Calculated properties

## ordered Hf0.5Zr0.5O2 (Pc, no. 7), defect pair of a F-for-O substitution and an Y-for-Hf substitution, polar orthorhombic phase, Hf and Zr in alternate (001) planes, charge +1, spin 1/2, on the O site with 2 Hf and 1 Zr at a mean 2.11 Å, about C1 symmetry, nucleus: O with 2 Zr at 2.05 to 2.35 Å, 1 Hf at 2.14 Å and 1 O at 2.35 Å, 2.35 Å from the atom with the most spin
HSE06 results
remark: a lower, rearranged state exists
l = 1 component of the spin population in the atom's PAW sphere: 0.271 electrons

## wurtzite AlN:C,O (2.08% C and 2.08% O on an anion-site basis), no applied stress, Al48CN46O supercell, polarization reversed uniformly by way of the layered hexagonal phase
r2SCAN+rVV10 results
remark: not checked against measurements
polarization switching barrier: 213.9 meV per formula unit
relative energy of the reversed state (initial state = 0, dopants not redistributed): 0.0 meV per formula unit
switched charge density along c divided by two (Ps): 129.7 μC/cm2